First-principles data

Q: What does HSE06 give for CaNaNbO4 (space group No. 63)?
A: The calculated smallest direct gap is 5.83 eV and the calculated energy gap including spin-orbit interaction is 5.70 eV.

Q: What does r2SCAN + spin-orbit coupling give for Ba2O8P2Pd (space group No. 12)?
A: The spin splitting ΔEVB is 0.00 meV, the linear-in-k valence-band spin-splitting parameter is 0.00 eV Å, the spin-splitting energy ΔE (CB) is 0.00 meV and the k-linear conduction-band spin-splitting coefficient is 0.00 eV Å.

Task: estimate the r2SCAN+U shifted to the HSE06 gap result for FeSO3 (iron(II) sulfite) (space group No. 62).
Answer: direct absorption edge (α = 1 μm⁻¹) 4.22 eV, calculated blueshift of the absorption onset from the bandgap 0.26 eV, direct absorption edge (α = 10 μm⁻¹) 5.30 eV, α at 589 nm (direct transitions only) 0.00 per μm and theoretical maximum power conversion efficiency of a 0.5 μm thick solar cell from direct absorption 0.0 %

Task: estimate the r2SCAN+U result for BaCl6Pu (space group No. 148).
Answer: principal EFG component Vzz at the Ba site -0.189 ×10²¹ V/m², η of the EFG at Ba 0.00, absolute value of the nuclear quadrupole coupling constant of barium 1.08 MHz, maximum barium nuclear quadrupole resonance (NQR) frequency 0.539 MHz, principal EFG component Vzz at the Cl site 6.07 ×10²¹ V/m² and η of the EFG at Cl 0.20

Q: What does r2SCAN give for CoFe2Se4 (space group No. 12)?
A: The principal EFG component Vzz at the Co site is 2.52 ×10²¹ V/m², the η of the EFG at Co is 0.70, the absolute value of the nuclear quadrupole coupling constant of cobalt is 25.6 MHz, the maximum cobalt nuclear quadrupole resonance (NQR) frequency is 5.19 MHz, the principal EFG component Vzz at the Fe site is 4.17 ×10²¹ V/m² and the η of the EFG at Fe is 0.91.

Q: What does r2SCAN give for PaRu2Au (space group P4/mmm)?
A: The number of electrons in occupied 6d states per Pa atom is 3.2, the occupied Pa 6d band centre relative to EF is -3.27 eV, the number of electrons in occupied 5f states per Pa atom is 1.7, the occupied Pa 5f band centre relative to EF is -1.71 eV, the number of electrons in occupied 4d states per Ru atom is 7.2 and the occupied Ru 4d band centre relative to EF is -2.12 eV.

Q: What does r2SCAN give for GaNb2Pd (space group No. 123)?
A: The interband ε2 at 0.5 eV is 93, the interband ε2 at 0.75 eV is 59, the interband ε2 at 1 eV is 42, the interband ε2 at 1.25 eV is 33, the interband ε2 at 1.5 eV is 26 and the interband ε2 at 2 eV is 18.

Q: What does r2SCAN+rVV10 give for C5H7Br2ClN2O (space group No. 14)?
A: The shortest H–Cl bond length is 2.08 Å.

Task: estimate the r2SCAN result for Ca2NiPtP2 (space group Pmc21).
Answer: shortest Ni–P bond length 2.16 Å, shortest Pt–P bond length 2.27 Å and shortest Ca–P bond length 2.94 Å

Task: estimate the r2SCAN result for Zr3NiIr2InGa2 (space group Amm2).
Answer: abs. cross section per particle volume (small sphere in water, 400–700 nm) 11 μm²/μm³ and abs. cross section per particle volume (small sphere in water, 700–1350 nm) 3.7 μm²/μm³

Task: estimate the r2SCAN result for LiZn13 (space group No. 226).
Answer: abs. cross section per particle volume (small sphere in water, 400–700 nm) 7.3 μm²/μm³ and abs. cross section per particle volume (small sphere in water, 700–1350 nm) 1.9 μm²/μm³

Task: estimate the r2SCAN result for AuIn2Ti3 (space group No. 123).
Answer: principal EFG component Vzz at the In site -14.6 ×10²¹ V/m², η of the EFG at In 0.00, absolute value of the nuclear quadrupole coupling constant of indium 272 MHz and maximum indium nuclear quadrupole resonance (NQR) frequency 45.3 MHz

Task: estimate the r2SCAN result for Ga3GeLa (space group No. 63).
Answer: electronic density of states at the Fermi level N(EF) 0.36 per eV per atom

Q: What does r2SCAN+U give for CoO8PbTc2 (space group No. 12)?
A: The m(Co) is 2.49 μ_B and the m(Tc) is -0.39 μ_B.

Task: estimate the r2SCAN result for MnPuO4(OH)2 (space group Cm).
Answer: hull distance 119 meV/atom, cohesion energy 4.69 eV/atom, mass per unit volume 6.08 g/cc and ΔHf (incl. SOC) -1.919 eV/atom

Q: What does r2SCAN give for Mn4S8Ti (space group No. 166)?
A: The worst-axis resistivity scaling figure of merit ρ0 × λ is 41.8 ×10⁻¹⁶ Ω m² and the current spin polarisation P is 100 %.

Q: What does r2SCAN give for As3MgRh4Sr2 (space group No. 115)?
A: The electronic density of states at the Fermi level N(EF) is 0.59 per eV per atom.

Task: estimate the r2SCAN+rVV10 result for AuClTe (space group No. 14).
Answer: mean Au Bader volume 22.6 Å^3, mean Te Bader volume 29.9 Å^3 and mean Cl Bader volume 28.2 Å^3

Task: estimate the r2SCAN result for CoMo2S4 (space group No. 15).
Answer: ⟨μ_spin(Co)⟩ including induced moments 2.68 μ_B

Q: What does r2SCAN+rVV10 give for Br8CeNa2Sn (space group No. 10)?
A: The plasma energy is 1.26 eV, the RMS Fermi velocity is 1.43 ×10⁵ m/s, the ρ0 × λ is 75.1 ×10⁻¹⁶ Ω m², the lowest plasma frequency ωp is 0.16 eV, the largest principal plasma frequency is 2.00 eV and the ρλ product along the best axis is 30.6 ×10⁻¹⁶ Ω m².

Task: estimate the r2SCAN result for Rh2CuIn (space group Fm-3m).
Answer: abs. cross section per particle volume (small sphere in water, 400–700 nm) 18 μm²/μm³ and abs. cross section per particle volume (small sphere in water, 700–1350 nm) 6.8 μm²/μm³

Task: estimate the HSE06 result for Zn3Mn9O16 (space group P-4m2).
Answer: calculated smallest direct gap 2.77 eV

Task: estimate the r2SCAN result for AlSc (space group No. 57).
Answer: formation energy -0.5 eV/atom

Q: What does r2SCAN+U shifted to the HSE06 gap give for MoNd3O7 (space group No. 19)?
A: The refractive index n (λ → ∞) is 2.19, the high-frequency dielectric constant is 4.80, the n(589 nm) is 2.33, the birefringence Δn at long wavelengths is 0.075, the optical anisotropy Δn (589 nm) is 0.114 and the direct absorption edge (α = 1 μm⁻¹) is 2.16 eV.